{"compound": "tetragonal Y3ScIr4", "space_group": "#123", "method": "r2SCAN meta-GGA", "spectral width of the hyperbolic regime [eV]": 0.00, "mean imaginary dielectric constant ε₂ due to interband transitions at wavelengths of 800 to 2500 nm": 48}
{"compound": "triclinic C14H14MnN10", "space_group": "#2", "method": "r2SCAN+rVV10 shifted to the HSE06 gap", "computed absorption threshold measured from the band-gap energy [eV]": 0.01, "lowest photon energy with direct absorption coefficient α_dir ≥ 10 μm⁻¹ [eV]": 3.72, "direct absorption coefficient at 589 nm [per μm]": 0.00, "theoretical maximum power conversion efficiency of a 0.5 μm thick solar cell from direct absorption [%]": 6.8}
{"compound": "MgCrP2O7", "space_group": "P-1", "method": "r2SCAN+U", "chromium 3d occupation number per atom": 4.4, "centroid of the occupied Cr 3d PDOS (E_VBM = 0) [eV]": -1.29, "phosphorus 3p occupation number per atom": 1.0, "centroid of the occupied P 3p PDOS (E_VBM = 0) [eV]": -7.31, "oxygen 2p occupation number per atom": 4.9, "centroid of the occupied O 2p PDOS (E_VBM = 0) [eV]": -5.13}
{"compound": "tetragonal MoPt2Au", "space_group": "#123", "method": "r2SCAN meta-GGA", "spectral width of the hyperbolic regime [eV]": 0.00, "mean imaginary dielectric constant ε₂ due to interband transitions at wavelengths of 800 to 2500 nm": 49}
{"compound": "monoclinic YNi3P2", "space_group": "#12", "method": "r2SCAN meta-GGA", "elastic constant C44 [GPa]": 106, "elastic constant C55 [GPa]": 84.8, "elastic constant C66 [GPa]": 81.5, "elastic constant C15 [GPa]": 11.2, "elastic constant C25 [GPa]": -2.7, "elastic constant C35 [GPa]": -12.7}
{"compound": "GaPoBr", "space_group": "Pnnm", "method": "r2SCAN+rVV10", "V_zz at the Br nucleus [×10²¹ V/m²]": 35.0, "Br-site field-gradient asymmetry parameter": 0.02, "unsigned quadrupole coupling constant (QCC) of Br [MHz]": 261, "highest Br NQR frequency [MHz]": 131}
{"compound": "Y5Te", "space_group": "Cm", "method": "r2SCAN meta-GGA", "V_zz at the Te nucleus [×10²¹ V/m²]": -11.2, "Te-site field-gradient asymmetry parameter": 0.87}
{"compound": "hexagonal CaNi2In9", "space_group": "#191", "method": "r2SCAN meta-GGA", "average volume per atom [Å^3/atom]": 23.3}